Computed values

With r²SCAN on HSE06 geometries, we obtain for the Zn_Si defect in diamond cubic silicon (q = -1, S = 1/2, approximate Cs symmetry) a total silicon spin population of 0.89 electrons and a total zinc spin population of 0.11 electrons.